Computed values

formula	space group	method	remark	mh* (harmonic average over directions) [m_0]
Ba4Hf3O10	I4/mmm	r2SCAN	doubtful	1.505